First-principles data

tetragonal Co$_{2}$NiPd [No. 129], at the lattice parameters of Co$_{2}$PtPd; HISS; calculated energy gap 0.0 eV
trigonal HgGeTe [No. 156]; HSE06; calculated energy gap 0.0 eV
Zn3Se2Te [P31m]; HSE06; calculated energy gap 1.9 eV
hexagonal CaBi$_{2}$TiO$_{6}$ [No. 187]; Hartree-Fock; calculated energy gap 8.3 eV
Fr2CuCl5 [P4/mmm]; HSE06; calculated energy gap 0.0 eV
tetragonal Mn$_{2}$AlGaN [No. 123], at the lattice parameters of Mn$_{2}$RuGaN; LDA; calculated energy gap 0.0 eV
monoclinic Ta$_{2}$Nb$_{2}$C$_{5}$ [No. 8], under biaxial strain of +2.4% in the (001) plane; optB88-vdW; calculated energy gap 0.0 eV
Sc4RuCo2Zn [R-3m]; HSE06; calculated energy gap 0.0 eV
monoclinic Si$_{4}$H$_{8}$N$_{2}$S$_{2}$ [No. 15]; evGW0@PBEsol; calculated energy gap 5.0 eV
Na3In3Ga2N6 [P-6]; HSE06; calculated energy gap 0.0 eV
orthorhombic Pb$_{3}$HgSe$_{2}$Te$_{2}$ [No. 38]; PBEsol (remark: doubtful: the gap is so narrow that the bands may be crossed or inverted); calculated energy gap 0.1 eV
Fe3SiO [Cmcm]; r2SCAN; calculated energy gap 0.0 eV